Computed values

crystal	system	method	remark	result
amorphous InGaZnO_x (In/Ga/Zn molar ratio 2/1/1)	H on metal at interstitial H (charge -1)	LAK on r²SCAN geometries	such values missed their lab check, which had only other elements; a learned potential made the glass; some sites aren't minima in HSE06; some sites include a lasting rearrangement of the glass; most sites probably have a lower form	size of the quadrupole coupling C_Q of ²H, mean over the 6 sites where it's bonded to 1 In and 1 Ga 0.055 MHz
indium zinc oxide (amorphous, 5 In per 1 Zn)	hydroxyl's H at interstitial H (charge -1; with two electrons trapped on metals)	LAK on r²SCAN geometries	such values missed their lab check, which had only other elements; a learned potential made the glass; most sites may ionize in a larger cell; some sites aren't minima in HSE06; most sites include a lasting rearrangement of the glass; most sites are probably less stable than at charge +1	average absolute value of C_Q(²H) across the 4 O–H sites whose O has 1 In and 1 Zn bonded neighbors 0.229 MHz
indium gallium oxide (amorphous, 1 In per 5 Ga)	H on metal at an O vacancy holding two H (charge 0)	DFT (r2SCAN)	such values missed their lab check, which had only other elements; a learned potential made the glass; some sites include a lasting rearrangement of the glass	²H quadrupole coupling e²qQ/h (C_Q), average magnitude over 16 sites 0.070 MHz; ²H C_Q magnitude (min. of 16 sites) 0.039 MHz; magnitude of the ²H NQCC C_Q, highest of 16 sites 0.101 MHz; ²H NQCC (C_Q) magnitude scatter (1σ, N = 16 sites) 0.020 MHz; mean ²H abs(C_Q), 5 sites bonded to 1 Ga 0.074 MHz; mean ²H abs(C_Q), 7 sites bonded to 2 Ga 0.070 MHz
indium zinc oxide (amorphous, 1 In per 1 Zn)	hydroxyl's H at an O vacancy holding two H (charge +2)	DFT (r2SCAN)	such values missed their lab check, which had only other elements; a learned potential made the glass; some sites aren't minima in HSE06; some sites include a lasting rearrangement of the glass	²H quadrupole coupling e²qQ/h (C_Q), average magnitude over 7 sites 0.205 MHz; ²H C_Q magnitude (min. of 7 sites) 0.166 MHz; magnitude of the ²H NQCC C_Q, highest of 7 sites 0.264 MHz; ²H NQCC (C_Q) magnitude scatter (1σ, N = 7 sites) 0.040 MHz
amorphous InGaZnO_x (In/Ga/Zn molar ratio 2/3/1)	H on metal at interstitial H (charge -1)	HSE06 on r²SCAN geometries	such values missed their lab check, which had only other elements; a learned potential made the glass; some sites aren't minima in HSE06; some sites include a lasting rearrangement of the glass; most sites probably have a lower form	mean ²H abs(C_Q), 6 sites bonded to 2 In 0.057 MHz; size of the quadrupole coupling C_Q of ²H, mean over the 9 sites where it's bonded to 1 In and 1 Ga 0.064 MHz
amorphous In-Ga-Zn oxide (In:Ga:Zn = 1:1:4)	hydroxyl's H at an O vacancy holding two H (charge +2)	HSE06 on r²SCAN geometries	such values missed their lab check, which had only other elements; a learned potential made the glass; some sites aren't minima in HSE06	²H quadrupole coupling e²qQ/h (C_Q), average magnitude over 6 sites 0.264 MHz; ²H C_Q magnitude (min. of 6 sites) 0.230 MHz; magnitude of the ²H NQCC C_Q, highest of 6 sites 0.302 MHz; ²H NQCC (C_Q) magnitude scatter (1σ, N = 6 sites) 0.025 MHz
indium zinc oxide (amorphous, 1 In per 2 Zn)	H on metal at an O vacancy holding one H (charge +1)	HSE06 on r²SCAN geometries	such values missed their lab check, which had only other elements; a learned potential made the glass; some sites include a lasting rearrangement of the glass	mean ²H abs(C_Q), 6 sites bonded to 2 Zn 0.056 MHz; mean ²H abs(C_Q), 3 sites bonded to 3 Zn 0.044 MHz
amorphous InGaZnO_x (In/Ga/Zn molar ratio 10/1/1)	hydroxyl's H at interstitial H (charge -1; with two electrons trapped on metals)	HSE06 on r²SCAN geometries	such values missed their lab check, which had only other elements; a learned potential made the glass; most sites may ionize in a larger cell; some sites aren't minima in HSE06; most sites include a lasting rearrangement of the glass; most sites are probably less stable than at charge +1	average absolute value of C_Q(²H) across the 8 O–H sites whose O has 2 In and 1 Zn bonded neighbors 0.249 MHz; magnitude of the ²H quadrupole coupling constant C_Q (e²qQ/h), mean of 10 sites whose O bonds to 3 In 0.253 MHz
indium zinc oxide (amorphous, 1 In per 5 Zn)	H on metal at an O vacancy holding two H (charge 0)	HSE06 on r²SCAN geometries	such values missed their lab check, which had only other elements; a learned potential made the glass	²H quadrupole coupling e²qQ/h (C_Q), average magnitude over 12 sites 0.062 MHz; ²H C_Q magnitude (min. of 12 sites) 0.043 MHz; magnitude of the ²H NQCC C_Q, highest of 12 sites 0.093 MHz; ²H NQCC (C_Q) magnitude scatter (1σ, N = 12 sites) 0.016 MHz; size of the quadrupole coupling C_Q of ²H, mean over the 4 sites where it's bonded to 1 In and 1 Zn 0.061 MHz; mean ²H abs(C_Q), 4 sites bonded to 2 Zn 0.062 MHz
amorphous InGaZnO_x (In/Ga/Zn molar ratio 1/3/6)	H on metal at an O vacancy holding two H (charge 0)	DFT (r2SCAN)	such values missed their lab check, which had only other elements; a learned potential made the glass; some sites include a lasting rearrangement of the glass	²H quadrupole coupling e²qQ/h (C_Q), average magnitude over 16 sites 0.062 MHz; ²H C_Q magnitude (min. of 16 sites) 0.032 MHz; magnitude of the ²H NQCC C_Q, highest of 16 sites 0.085 MHz; ²H NQCC (C_Q) magnitude scatter (1σ, N = 16 sites) 0.017 MHz; size of the quadrupole coupling C_Q of ²H, mean over the 3 sites where it's bonded to 1 Ga and 1 Zn 0.070 MHz; size of the quadrupole coupling C_Q of ²H, mean over the 3 sites where it's bonded to 1 In and 1 Zn 0.043 MHz